CuPt4Sb3 (space group R-3m), spin polarization neglected | r2SCAN+rVV10 | density: 13.38 g/cm³ | cohesive energy: 4.97 eV/atom | states at Fermi level: 0.42 per eV per atom
Sn2Bi2Te5 (space group P-3m1) | r2SCAN+rVV10 | density: 7.11 g/cm³ | energy above competing phases: 3 meV/atom | cohesive energy: 3.00 eV/atom